First-principles data

CdZn3S4 (Pm), -1.6% biaxial strain in the (100) plane | PBEsol | energy relative to the unstrained structure: 4.880 meV atom⁻¹ | average in-plane stress (tensile positive): -2.236 GPa